DFT results

Formula	Space group	System	Functional	Remark	Ballistic conductance projected onto layer 1 from the top (Al), normalised to the total [%]	Ballistic conductance projected onto layer 2 from the top (Cu), normalised to the total [%]	Ballistic conductance projected onto layer 3 from the top (Al), normalised to the total [%]	Ballistic conductance projected onto layer 4 from the top (Cu), normalised to the total [%]	Ballistic conductance projected onto layer 5 from the top (Al), normalised to the total [%]	Ballistic conductance projected onto layer 6 from the top (Al), normalised to the total [%]
Cu₂Al₃	No. 164	freestanding 2.99 nm (0001) film, 30 atomic layers thick, Al surface and Cu subsurface layers 0.95 Å apart on each side before relaxation, [11-20] transport at 300 K, resolved by projection onto atom-centered spheres	r²SCAN	magnetic here, unlike the bulk, perhaps spuriously; another spin state competes	4.0	6.6	1.9	5.8	2.2	1.7